NiCu2 in P-3m1
functional: PBEsol
DOS near E$_{F}$ (about ±0.2 eV): 0.590 states/eV per atom
⟨v$_{F}$⟩: 4.778 10⁵ m/s

Ca3PdZn8 in C2/m, (100) surface, 8.7 Å film
functional: optB88-vdW
DOS near E$_{F}$ (about ±0.2 eV): 0.496 states/eV per atom

intermetallic Ba$_{2}$SnBi$_{2}$ in No. 71
functional: PBEsol
DOS near E$_{F}$ (about ±0.2 eV): 0.517 states/eV per atom

intermetallic BaPt$_{3}$ in No. 166, (11$\bar{2}$0) surface, 6.8 Å thick
functional: HSE06
DOS near E$_{F}$ (about ±0.2 eV): 0.600 states/eV per atom

intermetallic Ti$_{2}$ZnSn in No. 139
functional: r²SCAN
DOS near E$_{F}$ (about ±0.2 eV): 0.682 states/eV per atom
⟨v$_{F}$⟩: 3.647 10⁵ m/s

ordered PtGe$_{0.5}$Sn$_{0.5}$ in No. 59, (001) surface, 13.7 Å thick
functional: optB88-vdW
DOS near E$_{F}$ (about ±0.2 eV): 0.420 states/eV per atom

intermetallic HfAu$_{5}$Zn$_{4}$ in No. 123
functional: PBEsol
DOS near E$_{F}$ (about ±0.2 eV): 0.381 states/eV per atom
C$_{11}$: 146.4 GPa
C$_{12}$: 147.9 GPa
C$_{13}$: 136.7 GPa
C$_{33}$: 156.5 GPa
C$_{44}$: 65.53 GPa

LaZrCu in Cmcm, (001) surface, 12.3 Å film
functional: PBEsol
DOS near E$_{F}$ (about ±0.2 eV): 1.163 states/eV per atom